Computed values

Task: estimate the binary-encounter-Bethe (BEB) theory on Hartree-Fock orbitals with an ωB97M-V threshold result for gaseous AuCl(C2H4) (name: chloro(ethylene)gold) (remark: not checked against measurements; Hartree-Fock's electronic state may differ from DFT's).
Answer: total electron-impact ionization cross section at 10 eV 0.0856 Å², total electron-impact ionization cross section at 12 eV 0.814 Å², total electron-impact ionization cross section at 15 eV 2.39 Å², total electron-impact ionization cross section at 20 eV 5.39 Å², total electron-impact ionization cross section at 30 eV 9.67 Å² and total electron-impact ionization cross section at 50 eV 13.2 Å²

Q: What does HSE06 ΔSCF on r²SCAN+rVV10 geometries give for a surface O atom (bonded to Si, and to Mo of the adsorbate; 0.2 Å below the adsorbate-free surface's top heavy atom) beside the adsorbed product of the step O-MoCl4* + H2O → O-MoCl3(OH)* + HCl (earlier: MoCl5 binds at O-H and loses Cl as HCl) on low-cristobalite SiO2 (101) facet terminated by single silanols at 4.9/nm² (coverage 0.61 per nm²) (remark: its lab check passed, but had no case like this; the product may have lower forms)?
A: The O 1s binding energy (referenced to the vacuum level of the adsorbate-free surface, calibrated to one measured line) is 538.36 eV and the O 1s CLS relative to the substrate component is 0.41 eV.

Q: What does r²SCAN with HSE06 band edges give for a Br substitutional on As in GaAs (best-case growth conditions for incorporation, μ_Br = -1.31 eV and μ_As = -0.9 eV with the elemental standard states as zero) (remark: not converged with the cell's size; not checked against measurements)?
A: The E_f(q = +1, EF = E_VBM) is 1.51 eV.

Task: estimate the PBEsol + Boltzmann transport result for hcp Ru(10-10) roughened by a half-monolayer strip of its own atoms between two straight steps (cut with its top layer 0.78 Å above the next, steps about 12.8 Å apart, 69 Å² surface cell) (remark: the same calculation in r2SCAN missed its lab check).
Answer: diffusivity of surface scattering, 1 - p (0 if perfectly specular) 0.564, resistivity increase due to surface scattering times film thickness, per surface, for thick films, averaged over the direction of current flow 3.83 μΩ cm nm, surface-scattering resistivity × thickness per surface of a thick film, for transport along the steps in the [1-210] direction 3.66 μΩ cm nm and thickness times the resistivity added by one surface of a thick film, for current crossing the steps along [0001] 3.96 μΩ cm nm

Task: estimate the DFT (PBEsol) result for La4MgIr in F-43m (r2SCAN structure).
Answer: ballistic-limit conductance per cross-sectional area, current crossing the (001) plane 0.177 ×10¹⁵ S/m², ballistic-limit conductance per cross-sectional area, current crossing the (110) plane 0.174 ×10¹⁵ S/m² and ballistic-limit conductance per cross-sectional area, current crossing the (111) plane 0.176 ×10¹⁵ S/m²

Task: estimate the ωB97M-V//ωB97X-D3(BJ) result for the electron-attachment-induced fragmentation of vapor-phase SeI2 into SeI⁻ and neutral I (remark: not checked against measurements).
Answer: thermochemical threshold at 0 K -1.04 eV

Q: What does DFT (r2SCAN) give for the Frank partial bounding an extrinsic stacking fault in BP (boron monophosphide) in F-43m (Burgers vector 1/3⟨111⟩, line along ⟨110⟩, fault plane (111), core structure: 5/7 ring, with every atom fourfold, dipole array with cores 16 Å apart) (remark: not checked against measurements)?
A: The minimum relative change in atomic Voronoi volume at the P core, relative to bulk is -13.3 % and the maximum Voronoi volumetric strain of an atom at the P core, relative to bulk is 17.9 %.

Task: estimate the r²SCAN+rVV10 result for an initially adsorbate-free β-Ga2O3(010) surface in a rearranged configuration, at an adsorbed HBr loading of 10.2/nm² (1.37 nm² cell) (remark: a rebuilt layer, which a real surface needn't reach; from a provisional projection).
Answer: bond-averaged ICOHP before surface treatment for the retained back bonds to oxygen of a raised surface gallium atom binding 3 added Br -6.73 eV and ⟨ICOHP⟩ of intact Ga–O back bonds after modification (lifted surface Ga carrying 3 added Br) -4.78 eV